r2SCAN predicts that NaBC (P63/mmc) has an isotropic average of the lattice thermal conductivity tensor at room temperature without isotopic disorder (phonon Boltzmann equation, r2SCAN meta-GGA) of 95.63 W/m-K, a fractional four-phonon contribution to the inverse lifetime of heat-carrying phonons at room temperature from Boltzmann transport theory at the r2SCAN level of 10 % and a ratio of polycrystalline to single-crystal lattice thermal conductivity for 50 nm grains at room temperature in r2SCAN of 49 %.

r2SCAN gives BaGe7P12 (R-3, No. 148) an isotropic average of the lattice thermal conductivity tensor at room temperature without isotopic disorder (phonon Boltzmann equation, r2SCAN meta-GGA) of 3.83 W/m-K and a fractional four-phonon contribution to the inverse lifetime of heat-carrying phonons at room temperature from Boltzmann transport theory at the r2SCAN level of 8 %.